Calculated properties

[rev-vdW-DF2] hydrogen-covered 2×1 silicon (001) surface, band of the antisymmetric stretch of H bonded to Ge and Si (one mode per cell) at the reacting site after the step H* + H* → H2(g) (with both atoms from the first of two neighbouring top atoms that aren't dimerised (SiH-H and GeH-H); each site atom also has an outer H), 2.4 nm² surface cell (remark: the product may have lower forms): vibrational frequency in the harmonic approximation = 1410 cm-1
[rev-vdW-DF2] amorphous SiO2 with 4.1 OH per nm², band of the antisymmetric deformation of CH3 bonded to N (the higher in wavenumber of 2 such; 2 modes per cell) at the reacting site after the step O-H* + O-Hf(NEtMe)3* → (O)2Hf(NEtMe)2* + HNEtMe (earlier: Hf(NEtMe)4 binds at O-H and loses NEtMe as HNEtMe), 1.5 nm² cell (remark: such values missed their lab check in r2SCAN+rVV10; one small patch, and a learned potential made the glass; the product may have lower forms): ω_harm (intensity-weighted mean) = 1456 cm-1